First-principles data

Q: What does DFT (PBEsol) give for Cu5Ir2Ni (space group #12) (in the unit cell of Co2NiCu5)?
A: The mean NN distance is 2.404 angstrom and the mean distance between the iridium site and the 14 closest atoms is 2.593 angstrom.

Q: What does r2SCAN meta-GGA give for NbV5 (space group #164) (ε = +2% along [0001], all other strain components zero)?
A: The mean NN distance is 2.594 angstrom, the shortest Nb–neighbor distance in the first coordination shell is 2.660 angstrom and the longest Nb–X distance (X = first-shell neighbor) is 2.686 angstrom.

Task: estimate the r2SCAN meta-GGA result for Mo5Ti3 (space group #229) (in the unit cell of V3Mo5).
Answer: mean NN distance 2.674 angstrom and mean distance between the titanium site and the 8 closest atoms 2.674 angstrom

Task: estimate the r2SCAN meta-GGA result for AlB2P4Sb (space group #156) (in the unit cell of GaAlB2P4).
Answer: mean NN distance 2.071 angstrom and mean distance between the antimony site and the 4 closest atoms 2.519 angstrom

Task: estimate the DFT (PBEsol) result for MnGaGe (space group P4/nmm) (+2% biaxial strain in the (001) plane, other dimensions held).
Answer: mean NN distance 2.518 angstrom, shortest Mn–neighbor distance in the first coordination shell 2.532 angstrom and longest Mn–X distance (X = first-shell neighbor) 2.807 angstrom

Q: What does DFT (PBEsol) give for Ca2IrO6Pt (space group #164) (in the unit cell of Ba2IrPtO6)?
A: The mean NN distance is 2.176 angstrom and the mean distance between the calcium site and the 6 closest atoms is 2.801 angstrom.

Q: What does r2SCAN meta-GGA give for Ag6Cu (space group C2/m) (+3.6% shear strain between [100] and [010])?
A: The mean NN distance is 2.741 angstrom, the shortest Cu–neighbor distance in the first coordination shell is 2.721 angstrom and the longest Cu–X distance (X = first-shell neighbor) is 2.937 angstrom.

Task: estimate the HSE06 hybrid DFT result for Cu2K2S4Zr (space group #12) (in the unit cell of K2ThCu2S4).
Answer: mean NN distance 2.589 angstrom and mean distance between the zirconium site and the 6 closest atoms 2.651 angstrom